DFT results

When SrInSn4 (Immm) is calculated with HSEsol, the density of states within about 0.4 eV of the Fermi level is 0.368 states/eV per atom. When the Fe2CoPtB2(110) surface (Fmm2) (film thickness 7.4 Å) is calculated with HISS (remark: doubtful: the run may have ended in a false, metastable or unconverged electronic or spin state), the density of states within about 0.2 eV of the Fermi level is 0.177 states/eV per atom, the spin polarisation near the Fermi level is 40.45 % and the largest spin moment on one atom is 3.279 μB. When a neutral native arsenic interstitial in In7PAs4Sb2 (P1) (supercell size: 28 atoms) is calculated with DFT-PBEsol, the computed gap between filled and empty levels is 0.000 eV. We ran r2SCAN+rVV10 on gallium incorporated on the tin sublattice in SnPtSe4 (P-3m1) (site fraction 1/4) and found that its density of states within about 0.4 eV of the Fermi level is 0.204 states/eV per atom. When the InGa2As2Sb(100) surface (I-4m2) (film thickness 4.2 Å) is calculated with DFT (LDA), the electron affinity is 4.07 eV. We ran HSE03 on YbZn11 (I41/amd) and found that its density of states within about 0.4 eV of the Fermi level is 0.172 states/eV per atom. When PtPd3As (C2/m) is calculated with DFT-r2SCAN, the volume is 16.1 Å³/atom. When titanium incorporated on the rhodium sublattice in AcRhH6 (R-3m) (site fraction 1/4) is calculated with DD-r2SCANH, the computed gap between filled and empty levels is 2.140 eV, the net spin moment of the cell is 1 μB and the largest spin moment on one atom is 0.786 μB. When a neutral Y vacancy in Y2IrNi (Fm-3m) (32-atom cell, from the pure elements) is calculated with r2SCAN+rVV10, the defect formation energy is 3.44 eV. When PtZn7 (Fm-3m) is calculated with HSE12, the density of states within about 0.4 eV of the Fermi level is 0.184 states/eV per atom. When tin incorporated on the niobium sublattice (site 3 of 7) in Ti3Nb13 (Amm2) (site fraction 1/26) is calculated with DFT-PBEsol, the substitution energy is -0.81 eV. We ran mBEEF on a neutral vacant silver site (site 1 of 2) in Ag2TlBiCl6 (R3) (supercell size: 30 atoms) (remark: doubtful: the moment doesn't fit the electron count, so bands are partly filled on this k-mesh) and found that its computed widest gap near the Fermi level is 2.947 eV and its computed gap between filled and empty levels is 0.000 eV. When the Cr5Mn(110) surface (C2/m) (film thickness 10.6 Å) is calculated with DFT (LDA) (remark: doubtful: it includes the strain energy of another functional's geometry), the surface energy is 4.10 J/m2. We ran r2SCAN+SOC on the Hf3P(110) surface (I-4) (film thickness 15.0 Å) and found that its work function is 3.34 eV. When the (100) surface of Ca2SnS4 (Pbam) (17.6 Å film) is calculated with PET-OMat-S (machine-learned potential), the surface energy is 0.78 J/m2. When neutral silver on the bismuth site in Ag3Bi3ZrS8 (R-3m) (supercell size: 30 atoms) is calculated with DFT-HSE06, the computed widest gap near the Fermi level is 1.013 eV and the computed gap between filled and empty levels is 0.127 eV. When selenium incorporated on the sulfur sublattice (site 1 of 6) in Cd7ZnS8 (Amm2) (site fraction 1/16) is calculated with DFT-HSE06, the computed widest gap near the Fermi level is 2.121 eV and the computed gap between filled and empty levels is 2.121 eV. We ran DFT-HSE06 on the (010) surface of TiVO4 (P21/m) (7.3 Å film) and found that its mean distance to the nearest neighbour is 1.733 Å, its distance between the film's outermost nuclei is 6.240 Å and its shortest distance between two atoms is 1.634 Å. When vanadium incorporated on the niobium sublattice in Ti3NbGe8 (C222) (site fraction 1/4) is calculated with BEEF-vdW (remark: doubtful: it includes the strain energy of another functional's geometry), the substitution energy is 0.60 eV. When the (010) surface of In2AlAs3 (Imm2) (18.9 Å film) is calculated with DFT (LDA) (remark: doubtful: it includes the strain energy of another functional's geometry), the surface energy is 0.66 J/m2. We ran r2SCAN+SOC on Cd substituting for Al (site 2 of 4) in Al4HfZr2C6 (R3m) (1 in 16) (remark: doubtful: it includes the strain energy of another functional's geometry) and found that its substitution energy is 3.41 eV. We ran TASK on the Zr4FeAg(101) surface (P4/mcc) (film thickness 8.4 Å) and found that its work function is 2.98 eV. We ran PET-OMAD-S (machine-learned potential) on Sr substituting for La (14-fold site) in LaRhSn2 (C2/m) (1 in 8) and found that its substitution energy is 0.50 eV. We ran DFT-HSE06 on the RuRh2Pd(11-20) surface (R-3m) (film thickness 4.0 Å) and found that its work function is 4.13 eV. When 6R-CaSi2 (R-3m) is calculated with DFT-PBEsol, the density of states within about 0.2 eV of the Fermi level is 0.176 states/eV per atom. When the MgScIr2Ga2(11-20) surface (P-3m1) (film thickness 6.5 Å) is calculated with DFT-PBEsol, the density of states within about 0.2 eV of the Fermi level is 0.440 states/eV per atom. We ran HISS on the PtTe5(100) surface (P2/m) (film thickness 15.3 Å) and found that its computed band gap is 0.00 eV. When K2AuI2Br3 (P1) is calculated with DFT-r2SCAN, the energy of mixing from K2AuI5 and K2AuBr5 in the C2/m structure is 0.081 meV/atom. We ran TASK on the (010) facet of tellurium (Te) (P212121) (film thickness 17.0 Å) and found that its electron affinity is 4.02 eV. Experiment gives Te (P3121) an electron affinity of 4.6 eV. When TiSnPtS6 (R3) is calculated with r2SCAN+D3(BJ), the computed smallest direct gap is 1.074 eV. We ran DFT-PBEsol on Hf2NiGeSi (C2/m) and found that its volume is 15.6 Å³/atom. When Ba3In2Sn3 (Cmcm) is calculated with HSE12s, the density of states within about 0.4 eV of the Fermi level is 0.299 states/eV per atom.